First-principles data

DFT (r2SCAN) run on Sr5Bi2O2 (space group P4/mmm, #123) finished: net moment = 0.00 μB/atom
DFT (r2SCAN) run on BaSr2Ca2Si2N6 (space group C2/c, #15) finished: volume = 16.1 Å³/atom
DFT (r2SCAN) run on Zr7C4O2N2 (space group P-3m1) finished: energy of formation = -1.76 eV/atom
DFT (r2SCAN) run on Li2NbNi9Cu2Sb4 (space group I4/mmm, #139) finished: bulk modulus = 94 GPa
r²SCAN+U run on CuReO4 (space group P21/c, #14) finished: volume = 11.9 Å³/atom
DFT (r2SCAN) run on La2LuZr4S10 (space group C2/m, #12), helium interstitial defect finished: binding energy of one added He atom = -0.51 eV, volume that one added He atom takes up = 4.2 Å³, change of the cell's net moment with one He atom added = 0.00 μB
DFT (r2SCAN) run on HfTi3GeSi7 (space group P-1, #2) finished: energy of formation = -0.48 eV/atom
DFT (r2SCAN) run on MgCd2BeS4 (space group C2221, #20), (111)-oriented surface finished: surface energy = 0.47 J/m2
r²SCAN+rVV10 run on Li5In2SbTe2Se2S4 (space group P2, #3) finished: density = 3.82 g/cm³, energy above competing phases = 89 meV/atom, cohesive energy = 3.34 eV/atom
r²SCAN+rVV10 run on B3AsO6 (space group C2, #5) finished: volume = 10.4 Å³/atom
hybrid DFT (HSE06) run on CaHf(BO3)2 (space group R-3) finished: theoretical least direct gap = 6.98 eV
hybrid DFT (HSE06) run on Na6WSiS8 (space group I-4, #82) finished: theoretical band gap = 1.89 eV